Calculated properties

compound & symmetry & system & method & remark & result \\
\hline
rhombohedral ordered CoGe0.25Si0.75 & R3, rhombohedral & point defect V_Ge^{0}, 32-atom cell, μi = μi(pure element) & PBE & - & E_f 1.70 eV \\
monoclinic RuNi3N & C2/m, monoclinic & (010) face, film 8.9 angstroms in thickness & PBE & - & mean nearest-neighbour (NN) spacing 1.880 angstrom; separation of the film's two opposite outermost atomic planes 8.465 angstrom; smallest interatomic separation 1.770 angstrom \\
monoclinic ordered Ge0.75Si0.25O2 & C2, monoclinic & point defect V_O^{0} (site 1 of 4), 24-atom cell, μi = μi(pure element) & SCAN & doubtful: it includes the strain energy of another functional's geometry & E_f 3.29 eV \\
NiAs & - & (10-10) slab, approximately 9 Å thick, with Bi on the outermost As sites & r²SCAN+rVV10 & - & work function φ 4.24 eV \\